DFT results

With r2SCAN, we obtain for Ge16 Hf6 Sc1 Ta1 (P1) a formation energy per atom of -0.4 eV atom⁻¹.
Calculations on B6 O12 U1 (Pc) with r2SCAN yield a formation energy per atom of -2.7 eV atom⁻¹.
With r2SCAN, we obtain for Ag2 Rh3 Th1 (P-3m1) a formation energy per atom of -0.4 eV atom⁻¹.
Calculations on Mn3 O8 V3 (C2/m) with r2SCAN yield a formation energy per atom of -2.4 eV atom⁻¹.